{"formula": "neutral complex [WO2(C2H4NO2)(OH)(H2O)] in water", "case": "distorted octahedral, singlet, ligand bound by 1 amine N and 1 carboxyl O; ligand, in any protonation state: glycinate", "xc": "B3LYP-D4/C-PCM with no outer waters", "W–O(carboxyl) distance [Å]": 2.037, "W–N_amine bond distance [Å]": 2.345, "shortest bond length from W to oxo [Å]": 1.728, "longest bond length from W to oxo [Å]": 1.743, "W–O(hydroxo) bond length [Å]": 1.911, "W–OH2 bond length [Å]": 2.368}
{"formula": "neutral complex [WO2(C6H4NO2)(OH)(H2O)] in water", "case": "distorted octahedral, singlet, ligand bound by 1 carboxyl O and 1 ring N; ligand, in any protonation state: picolinate", "xc": "B3LYP-D4/C-PCM with no outer waters", "W–O(carboxyl) distance [Å]": 2.045, "length of the bond between W and the ring N of the ligand [Å]": 2.323, "shortest bond length from W to oxo [Å]": 1.729, "longest bond length from W to oxo [Å]": 1.741, "W–O(hydroxo) bond length [Å]": 1.911, "W–OH2 bond length [Å]": 2.364}